Simulation summary

| crystal | symmetry | case | functional | remark | result |
|---|---|---|---|---|---|
| B27 TiSi | - | - | vdW-DF-cx | - | density of states within about 0.2 eV of the Fermi level 0.308 states/eV per atom |
| ordered PtGe₀.₅Si₀.₅(100) surface | Pmma, orthorhombic | 9.9 Å film | GGA-PBE | - | density of states within about 0.2 eV of the Fermi level 0.186 states/eV per atom |
| 1T-TiSe2 | P-3m1 | sheet, 4 layers | GGA-PBE | - | density of states within about 0.2 eV of the Fermi level 0.299 states/eV per atom |
| fluorite-type CoSi2 | Fm-3m | (110) surface, 7.5 Å film | GGA-PBE | - | density of states within about 0.2 eV of the Fermi level 0.642 states/eV per atom |
| HfSTe | P3m1, trigonal | two-dimensional structure, 3 layers | LDA (VWN) | - | density of states within about 0.2 eV of the Fermi level 0.243 states/eV per atom |
| HfWC | - | (11-20) surface slab, about 8 Å thick | GGA-PBE | - | density of states within about 0.2 eV of the Fermi level 0.706 states/eV per atom |
| face-centered cubic Pd | - | - | DFT-LDA | - | density of states within about 0.2 eV of the Fermi level 2.119 states/eV per atom; mean Fermi velocity 2.994 10⁵ m/s |
| WMoGe₂Si₂(010) surface | Amm2, orthorhombic | 9.3 Å film | r²SCAN+SOC | - | density of states within about 0.2 eV of the Fermi level 0.451 states/eV per atom |
| Fe₄Ni₃(110) surface | C2/m, monoclinic | 11.8 Å film | RPBE | - | density of states within about 0.2 eV of the Fermi level 0.959 states/eV per atom; spin polarisation near the Fermi level -66.46 %; largest spin moment on one atom 2.827 μB |
| In(10-10) surface | P6₃/mmc, hexagonal | 14.5 Å film | GGA-PBEsol | - | density of states within about 0.2 eV of the Fermi level 0.471 states/eV per atom |
| TiTaSi₄(110) surface | F222, orthorhombic | 4.1 Å film | r²SCAN | doubtful | density of states within about 0.2 eV of the Fermi level 0.624 states/eV per atom |
| In2AsSb | R-3m | (11-20) surface, 8.3 Å film | DFT-LDA | - | density of states within about 0.2 eV of the Fermi level 0.579 states/eV per atom |
| CrB-type VB | Cmcm | (001) surface, 4.5 Å film | r²SCAN | doubtful | density of states within about 0.2 eV of the Fermi level 0.368 states/eV per atom |
| TiNbGe4 | F222 | - | GGA-PBE | - | density of states within about 0.2 eV of the Fermi level 0.358 states/eV per atom; shear modulus (Hill average) 86.57 GPa; Young's modulus (Hill average) 211.2 GPa |
| RhCo(10-11) surface | R-3m, rhombohedral | 9.0 Å film | GGA-PBEsol | - | density of states within about 0.2 eV of the Fermi level 1.455 states/eV per atom; spin polarisation near the Fermi level -18.87 %; largest spin moment on one atom 1.827 μB |
| HfTe₂ | P-3m1, trigonal | two-dimensional structure, 5 layers | rev-vdW-DF2 | - | density of states within about 0.2 eV of the Fermi level 0.187 states/eV per atom |